Relaxed structures from a DFT study of the Zn vacancy at the Se core of the 30° Shockley partial in ZnSe (F-43m)

They can include metastable forms and reference structures, such as a clean host or a free molecule. Learned potentials proposed many of the starting structures, and made any amorphous part.

The defect in the dipole's cell (Se288Zn287, charge -1, net moment 1 μB), relaxed in r2SCAN:
575
Lattice="21.4935 -19.6491 0.9503 20.2659 19.6491 -1.1305 0 0 16.0278" pbc="T T T"
Zn 27.244 10.272 -0.519
Se 27.246 12.694 -0.481
Se 15.695 6.117 -0.388
Se 22.664 6.133 -0.351
Zn 17.999 6.926 -0.351
Zn 24.954 6.98 -0.412
Se 17.994 9.388 -0.382
Se 24.942 9.416 -0.429
Zn 13.334 10.185 -0.446
Zn 20.306 10.213 -0.377
Se 13.362 12.665 -0.44
Se 20.323 12.666 -0.355
Zn 15.694 13.462 -0.366
Zn 22.642 13.507 -0.386
Zn 22.714 3.687 -0.269
Se 22.684 15.952 -0.315
Zn 18.088 16.758 -0.271
Se 25.25 -0.421 -0.068
Zn 20.592 0.406 -0.076
Zn 27.491 0.468 -0.092
Se 18.315 -0.416 -0.049
Se 23.122 -3.683 0.1
Zn 18.434 -2.863 0.101
Zn 25.427 -2.88 0.123
Se 16.149 -3.684 0.175
Se 30.207 -3.622 0.23
Se 11.357 -0.328 0.243
Zn 30.19 -6.129 0.318
Zn 11.507 -2.708 0.306
Se 13.911 -6.948 0.363
Zn 9.29 -6.088 0.533
Se 9.258 -3.685 0.595
Zn 32.56 -2.917 0.571
Se 37.239 -3.72 0.659
Zn 4.754 -2.844 0.755
Se 39.697 -0.429 0.806
Se 4.862 -0.401 0.902
Se 32.771 -0.418 0.853
Zn 2.594 0.422 0.947
Zn 37.423 0.411 0.856
Se 37.588 2.859 1.059
Zn 5.145 3.663 1.184
Zn 33.086 3.794 1.201
Se 33.071 6.207 1.269
Zn 7.511 6.949 1.346
Zn 30.745 0.67 1.402
Se 9.84 2.782 1.389
Se 30.756 3.034 1.451
Zn 12.089 3.599 1.52
Se 12.185 6.108 1.516
Zn 28.413 7.038 1.459
Se 28.412 9.458 1.471
Zn 26.108 13.545 1.532
Se 26.133 6.162 1.588
Zn 14.492 6.904 1.6
Se 14.506 9.384 1.566
Se 21.473 9.4 1.624
Zn 16.823 10.191 1.618
Zn 23.779 10.244 1.579
Se 16.849 12.657 1.638
Se 23.792 12.684 1.608
Se 16.943 2.848 1.716
Se 23.897 2.859 1.743
Zn 19.234 3.664 1.742
Zn 26.157 3.729 1.661
Se 19.185 6.122 1.661
Zn 21.484 6.95 1.65
Zn 19.174 13.481 1.653
Se 19.223 15.937 1.725
Zn 21.557 16.781 1.698
Se 21.789 -0.421 1.936
Se 28.711 -0.405 1.936
Zn 17.102 0.396 1.936
Zn 24.062 0.416 1.917
Se 14.834 -0.426 1.966
Se 24.263 -16.768 2.1
Zn 19.652 -15.949 2.133
Se 19.63 -3.685 2.107
Se 26.641 -3.67 2.147
Zn 21.925 -2.872 2.09
Se 19.709 -13.498 2.211
Se 26.665 -13.5 2.216
Zn 22.038 -12.677 2.189
Se 22.048 -10.217 2.215
Zn 24.372 -9.412 2.226
Se 17.388 -6.951 2.239
Se 24.359 -6.945 2.194
Zn 19.691 -6.133 2.188
Zn 26.677 -6.147 2.233
Zn 14.948 -2.857 2.174
Zn 28.963 -2.894 2.191
Zn 15.129 -12.644 2.294
Se 15.11 -10.216 2.331
Se 29.014 -10.214 2.297
Zn 17.421 -9.39 2.255
Se 31.357 -6.939 2.343
Se 12.662 -3.663 2.322
Zn 31.343 -9.434 2.39
Zn 12.734 -6.084 2.363
Zn 10.462 -9.37 2.479
Se 10.442 -6.951 2.517
Zn 33.695 -6.179 2.509
Se 33.74 -3.695 2.577
Zn 8.181 -2.707 2.639
Se 8.349 -0.321 2.603
Se 5.875 -3.677 2.743
Zn 36.097 -2.905 2.666
Se 36.239 -0.437 2.845
Zn 40.878 0.416 2.816
Se 1.397 -0.41 2.939
Zn 6.119 0.389 2.934
Zn 33.997 0.46 2.878
Zn 36.485 3.713 3.075
Se 6.279 2.883 3.197
Se 34.156 2.885 3.182
Zn 8.673 3.7 3.249
Zn 31.913 7.026 3.289
Se 8.651 6.177 3.376
Se 29.592 6.233 3.448
Zn 29.554 3.828 3.47
Zn 10.997 6.9 3.496
Se 11.011 9.398 3.461
Zn 27.24 10.268 3.486
Se 27.238 12.692 3.526
Se 13.403 2.818 3.574
Se 15.682 6.1 3.618
Zn 24.953 6.981 3.594
Se 17.989 9.381 3.625
Se 24.939 9.417 3.577
Zn 13.334 10.184 3.561
Zn 20.302 10.209 3.629
Se 13.362 12.664 3.568
Zn 15.693 13.461 3.641
Zn 22.642 13.505 3.619
Se 27.334 2.891 3.669
Zn 15.702 3.627 3.692
Zn 22.716 3.688 3.737
Se 22.663 6.134 3.656
Zn 17.988 6.917 3.656
Se 20.322 12.663 3.652
Se 22.681 15.95 3.692
Zn 18.087 16.759 3.735
Se 20.435 2.853 3.758
Se 18.328 -0.422 3.939
Se 25.249 -0.423 3.939
Zn 13.614 0.382 3.933
Zn 20.602 0.405 3.921
Zn 27.491 0.467 3.914
Se 20.777 -16.779 4.128
Zn 23.122 -15.954 4.106
Se 23.122 -3.684 4.106
Zn 18.437 -2.867 4.099
Zn 25.427 -2.882 4.131
Se 23.18 -13.491 4.189
Zn 18.575 -12.668 4.222
Zn 25.52 -12.689 4.215
Se 25.532 -10.214 4.236
Zn 20.89 -9.404 4.219
Se 20.866 -6.95 4.194
Zn 16.212 -6.13 4.243
Zn 23.177 -6.144 4.191
Se 16.153 -3.696 4.166
Se 30.207 -3.619 4.238
Se 16.253 -13.496 4.285
Se 18.573 -10.221 4.253
Zn 13.946 -9.394 4.34
Zn 27.859 -9.411 4.296
Se 13.917 -6.97 4.336
Se 27.864 -6.927 4.254
Zn 30.19 -6.126 4.329
Zn 11.571 -2.902 4.406
Se 11.629 -10.204 4.461
Zn 9.285 -6.127 4.538
Se 9.266 -3.715 4.595
Zn 32.56 -2.915 4.579
Se 37.239 -3.72 4.666
Se 11.573 -0.547 4.732
Zn 9.351 0.376 4.685
Zn 4.746 -2.846 4.757
Se 39.698 -0.428 4.808
Se 4.83 -0.398 4.889
Se 32.771 -0.418 4.86
Zn 37.423 0.413 4.862
Zn 2.564 0.429 4.955
Se 37.588 2.861 5.067
Zn 5.122 3.68 5.18
Zn 33.086 3.791 5.207
Se 9.771 2.819 5.294
Se 33.07 6.203 5.273
Zn 30.744 0.668 5.408
Zn 7.5 6.947 5.376
Se 30.755 3.032 5.457
Zn 12.129 3.523 5.526
Se 12.157 6.046 5.518
Zn 28.41 7.029 5.465
Se 28.406 9.448 5.476
Zn 26.1 13.527 5.545
Se 26.13 6.158 5.594
Zn 14.468 6.873 5.604
Se 14.493 9.358 5.571
Se 21.468 9.396 5.631
Zn 16.81 10.176 5.624
Zn 23.775 10.237 5.588
Se 16.842 12.645 5.644
Se 23.784 12.678 5.616
Se 16.945 2.839 5.716
Se 23.897 2.857 5.749
Zn 19.233 3.665 5.746
Zn 26.156 3.726 5.668
Se 19.181 6.12 5.667
Zn 21.481 6.947 5.657
Zn 19.167 13.473 5.66
Se 19.217 15.931 5.73
Zn 21.55 16.777 5.706
Se 21.787 -0.421 5.942
Se 28.71 -0.407 5.943
Zn 17.165 0.388 5.943
Zn 24.061 0.414 5.923
Se 14.916 -0.44 5.969
Se 24.249 -16.765 6.112
Zn 19.653 -15.949 6.141
Se 19.629 -3.686 6.111
Zn 21.924 -2.873 6.095
Se 19.708 -13.497 6.219
Se 26.655 -13.493 6.23
Zn 22.038 -12.678 6.198
Se 22.047 -10.219 6.224
Zn 24.371 -9.414 6.239
Se 17.386 -6.954 6.244
Se 24.357 -6.946 6.204
Zn 19.689 -6.134 6.194
Zn 26.675 -6.149 6.248
Se 26.64 -3.672 6.157
Zn 14.985 -2.873 6.18
Zn 28.962 -2.896 6.199
Zn 15.129 -12.646 6.299
Se 15.107 -10.218 6.335
Se 29.011 -10.218 6.316
Zn 17.418 -9.393 6.261
Zn 31.342 -9.441 6.401
Se 31.356 -6.944 6.353
Zn 12.775 -6.205 6.379
Se 12.747 -3.806 6.368
Zn 10.459 -9.398 6.481
Se 10.449 -6.983 6.515
Zn 33.693 -6.183 6.517
Se 33.738 -3.698 6.585
Zn 8.186 -2.84 6.635
Se 5.857 -3.692 6.749
Zn 36.094 -2.907 6.672
Se 8.239 -0.405 6.754
Zn 40.868 0.415 6.825
Se 1.384 -0.414 6.947
Se 36.238 -0.438 6.85
Zn 5.984 0.403 6.924
Zn 33.996 0.46 6.886
Zn 36.483 3.714 7.082
Se 6.248 2.864 7.2
Se 34.153 2.885 7.19
Zn 8.632 3.61 7.302
Zn 31.913 7.014 7.295
Se 8.654 6.102 7.378
Zn 29.554 3.823 7.477
Se 29.591 6.227 7.454
Zn 10.993 6.866 7.506
Se 11.004 9.368 7.465
Zn 27.237 10.256 7.493
Se 27.234 12.678 7.533
Se 13.41 2.793 7.589
Se 15.674 6.094 7.622
Zn 24.951 6.975 7.601
Se 17.982 9.375 7.632
Se 24.935 9.41 7.584
Zn 13.326 10.168 7.567
Zn 20.295 10.204 7.636
Se 13.356 12.65 7.574
Zn 15.687 13.453 7.647
Zn 22.633 13.497 7.629
Se 27.333 2.888 7.676
Zn 15.71 3.624 7.69
Zn 22.715 3.686 7.744
Se 22.661 6.131 7.662
Zn 17.983 6.913 7.661
Se 20.314 12.657 7.659
Se 22.67 15.942 7.697
Zn 18.08 16.754 7.742
Se 20.434 2.852 7.763
Se 25.247 -0.423 7.946
Zn 13.711 0.358 7.948
Zn 20.615 0.406 7.936
Zn 27.49 0.465 7.922
Se 18.345 -0.424 7.964
Se 20.774 -16.779 8.139
Zn 23.119 -15.954 8.125
Se 23.119 -3.684 8.113
Zn 18.452 -2.87 8.113
Zn 25.424 -2.881 8.138
Se 23.177 -13.492 8.202
Zn 18.571 -12.668 8.23
Zn 25.518 -12.695 8.239
Se 25.531 -10.22 8.25
Zn 20.885 -9.403 8.227
Se 20.862 -6.949 8.202
Zn 23.173 -6.144 8.199
Se 16.172 -3.702 8.184
Se 30.205 -3.624 8.246
Se 11.542 -0.601 8.184
Se 16.249 -13.495 8.293
Se 18.568 -10.221 8.261
Zn 27.861 -9.427 8.32
Se 27.863 -6.939 8.267
Zn 16.219 -6.137 8.256
Zn 30.187 -6.132 8.338
Zn 13.953 -9.421 8.362
Se 13.935 -7.002 8.379
Zn 11.587 -2.972 8.386
Se 11.631 -10.219 8.466
Zn 9.29 -6.168 8.539
Se 9.278 -3.761 8.601
Zn 32.558 -2.918 8.586
Se 37.234 -3.727 8.672
Zn 4.736 -2.859 8.775
Se 39.69 -0.432 8.815
Zn 9.418 0.325 8.85
Se 4.807 -0.416 8.907
Se 32.772 -0.42 8.868
Zn 37.417 0.412 8.869
Zn 2.549 0.422 8.969
Se 37.584 2.86 9.074
Zn 5.136 3.656 9.23
Zn 33.085 3.792 9.217
Se 9.809 2.775 9.313
Se 33.068 6.204 9.286
Zn 30.744 0.667 9.417
Zn 7.528 6.874 9.409
Se 30.755 3.031 9.466
Se 12.16 6.036 9.528
Zn 28.41 7.025 9.471
Se 28.408 9.442 9.482
Zn 12.168 3.517 9.566
Se 26.13 6.155 9.6
Zn 14.469 6.869 9.616
Se 14.49 9.353 9.578
Se 21.463 9.391 9.637
Zn 16.807 10.173 9.632
Zn 23.77 10.229 9.595
Se 23.776 12.667 9.623
Zn 26.092 13.514 9.556
Se 16.941 2.842 9.721
Zn 26.156 3.724 9.675
Se 19.178 6.117 9.671
Zn 21.478 6.943 9.663
Se 16.838 12.641 9.65
Zn 19.161 13.47 9.667
Se 19.21 15.927 9.737
Zn 21.543 16.772 9.714
Se 23.896 2.856 9.756
Zn 19.232 3.662 9.751
Zn 17.146 0.392 9.949
Zn 24.065 0.415 9.934
Se 14.89 -0.438 9.993
Se 21.792 -0.422 9.956
Se 28.709 -0.407 9.951
Se 24.255 -16.772 10.125
Se 19.633 -3.686 10.128
Zn 21.928 -2.873 10.106
Zn 19.648 -15.949 10.15
Se 19.704 -13.497 10.227
Se 26.664 -13.516 10.243
Zn 22.032 -12.676 10.207
Se 22.042 -10.217 10.231
Zn 24.366 -9.413 10.246
Se 24.354 -6.945 10.211
Zn 19.69 -6.134 10.206
Se 26.638 -3.67 10.163
Zn 14.982 -2.874 10.179
Zn 28.96 -2.896 10.206
Zn 15.128 -12.65 10.314
Se 29.019 -10.271 10.325
Zn 17.417 -9.393 10.273
Se 17.388 -6.954 10.261
Zn 26.672 -6.147 10.253
Se 15.108 -10.223 10.362
Zn 31.338 -9.458 10.406
Se 31.353 -6.959 10.357
Zn 12.765 -6.175 10.389
Se 12.734 -3.767 10.385
Zn 10.465 -9.412 10.486
Se 10.457 -7 10.518
Zn 33.69 -6.191 10.523
Se 33.737 -3.705 10.591
Zn 8.164 -2.843 10.622
Zn 36.093 -2.91 10.68
Se 5.841 -3.712 10.759
Se 8.282 -0.47 10.791
Zn 40.857 0.415 10.831
Se 36.238 -0.441 10.86
Zn 6.056 0.333 10.934
Zn 33.997 0.459 10.894
Se 1.368 -0.419 10.955
Zn 36.482 3.712 11.092
Se 6.284 2.817 11.222
Se 34.153 2.885 11.199
Zn 31.912 7.024 11.308
Zn 8.702 3.439 11.406
Se 8.678 6.004 11.406
Zn 29.554 3.826 11.486
Se 29.591 6.231 11.463
Zn 10.985 6.857 11.518
Se 11.002 9.361 11.471
Zn 27.238 10.252 11.498
Se 27.239 12.67 11.537
Se 13.419 2.795 11.619
Se 15.681 6.099 11.63
Zn 24.951 6.972 11.608
Se 17.985 9.377 11.638
Se 24.936 9.406 11.59
Zn 13.324 10.166 11.574
Zn 20.297 10.205 11.642
Se 13.355 12.65 11.58
Zn 22.632 13.499 11.634
Se 27.334 2.889 11.685
Zn 15.707 3.626 11.7
Se 22.661 6.129 11.668
Zn 17.988 6.915 11.668
Se 20.313 12.657 11.665
Zn 15.687 13.454 11.654
Se 22.669 15.942 11.702
Se 20.433 2.852 11.77
Zn 22.714 3.684 11.75
Zn 18.083 16.754 11.751
Zn 20.605 0.405 11.943
Zn 27.491 0.466 11.93
Se 18.331 -0.42 11.969
Se 25.248 -0.421 11.957
Zn 13.628 0.314 11.978
Se 20.773 -16.78 12.145
Zn 23.118 -15.955 12.133
Se 23.12 -3.683 12.124
Zn 18.443 -2.866 12.123
Zn 25.425 -2.88 12.146
Se 11.41 -0.49 12.05
Se 23.176 -13.493 12.205
Zn 18.57 -12.667 12.24
Zn 25.517 -12.699 12.242
Zn 20.885 -9.402 12.236
Se 20.863 -6.949 12.212
Zn 23.173 -6.142 12.207
Se 16.161 -3.692 12.195
Se 16.249 -13.497 12.306
Se 18.569 -10.22 12.272
Se 25.531 -10.223 12.25
Zn 27.862 -9.429 12.308
Se 27.864 -6.941 12.265
Zn 16.212 -6.127 12.267
Zn 30.187 -6.134 12.34
Se 30.205 -3.626 12.251
Zn 13.945 -9.396 12.375
Se 13.92 -6.973 12.395
Zn 11.559 -2.839 12.387
Se 11.628 -10.207 12.485
Zn 9.302 -6.173 12.538
Se 9.29 -3.785 12.58
Zn 32.558 -2.919 12.592
Se 37.235 -3.727 12.679
Zn 4.734 -2.838 12.78
Se 39.695 -0.432 12.83
Se 4.801 -0.402 12.921
Se 32.771 -0.42 12.875
Zn 37.421 0.409 12.878
Zn 2.551 0.419 12.963
Se 37.586 2.857 13.081
Zn 5.149 3.647 13.225
Zn 33.085 3.795 13.224
Se 33.069 6.208 13.294
Zn 30.746 0.67 13.424
Zn 7.526 6.898 13.371
Se 9.91 2.746 13.473
Se 30.756 3.034 13.473
Se 12.183 6.092 13.541
Zn 28.411 7.033 13.481
Se 28.41 9.451 13.492
Zn 12.198 3.594 13.597
Se 26.131 6.159 13.609
Zn 14.493 6.897 13.624
Se 14.502 9.376 13.586
Se 21.464 9.391 13.644
Zn 16.819 10.186 13.639
Zn 23.77 10.225 13.601
Se 23.77 12.661 13.628
Zn 26.084 13.496 13.554
Se 16.944 2.852 13.732
Zn 26.156 3.727 13.683
Se 19.182 6.12 13.679
Zn 21.482 6.943 13.67
Se 16.845 12.652 13.658
Zn 19.17 13.477 13.675
Se 19.22 15.934 13.746
Zn 21.555 16.779 13.721
Se 23.895 2.859 13.764
Zn 19.234 3.665 13.759
Zn 24.058 0.416 13.941
Se 14.881 -0.428 13.995
Se 21.784 -0.419 13.964
Se 28.712 -0.406 13.958
Zn 17.136 0.404 13.955
Se 24.259 -16.771 14.127
Se 19.628 -3.683 14.135
Zn 21.924 -2.87 14.114
Zn 10.373 0.261 14.112
Zn 19.65 -15.95 14.157
Se 19.707 -13.498 14.233
Se 26.667 -13.517 14.239
Zn 22.035 -12.678 14.213
Se 22.046 -10.218 14.236
Zn 24.369 -9.413 14.248
Se 24.358 -6.945 14.216
Zn 19.688 -6.131 14.213
Se 26.641 -3.67 14.168
Zn 14.966 -2.86 14.192
Zn 28.963 -2.896 14.211
Zn 15.127 -12.64 14.322
Se 29.018 -10.253 14.315
Zn 17.417 -9.388 14.281
Se 17.385 -6.948 14.268
Zn 26.675 -6.148 14.254
Se 15.106 -10.212 14.368
Zn 31.339 -9.449 14.407
Se 31.355 -6.951 14.361
Zn 12.741 -6.118 14.398
Se 12.7 -3.703 14.381
Se 8.128 -0.566 14.351
Zn 10.461 -9.382 14.506
Se 10.444 -6.968 14.549
Zn 33.692 -6.186 14.529
Se 33.738 -3.701 14.597
Zn 8.143 -2.907 14.6
Zn 36.095 -2.908 14.686
Se 5.819 -3.737 14.758
Zn 40.875 0.414 14.844
Se 36.238 -0.439 14.867
Zn 33.997 0.46 14.9
Se 1.39 -0.413 14.971
Zn 6.079 0.427 14.962
Zn 36.484 3.712 15.096
Se 6.322 2.876 15.223
Se 34.155 2.885 15.204
Zn 31.913 7.031 15.315
Zn 8.753 3.615 15.443
Se 8.669 6.125 15.395
Zn 29.555 3.83 15.493
Se 29.593 6.236 15.471
Zn 10.997 6.901 15.528
Se 11.011 9.398 15.478
Se 13.438 2.835 15.634
Se 27.335 2.892 15.691
Zn 15.72 3.645 15.715
Se 20.432 2.854 15.779
Zn 13.587 0.343 15.933
Se 20.777 -16.78 16.15
Zn 23.122 -15.955 16.131
Se 23.181 -13.492 16.21
Zn 18.573 -12.668 16.244
Zn 25.523 -12.695 16.238
Zn 20.889 -9.403 16.241
Se 20.866 -6.949 16.216
Zn 23.177 -6.143 16.212
Se 16.252 -13.497 16.308
Se 18.573 -10.221 16.275
Se 25.533 -10.219 16.254
Zn 27.862 -9.419 16.304
Se 27.865 -6.933 16.269
Zn 16.209 -6.119 16.272
Zn 13.942 -9.375 16.378
Se 11.629 -10.199 16.492
